Calculations on SnHgNa2 (Cmcm) (temperature: 300, doping: 20) with DFT-r2SCAN yield a Fermi surface complexity factor at 300 K for an electron concentration of 10²⁰ cm⁻³ of 3.4, a complexity factor Nv*K* at a hole doping level of 10²⁰ cm⁻³ and T = 300 K of 7.4 and a two-signed thermoelectric power at T = 300 K of 7 uV/K.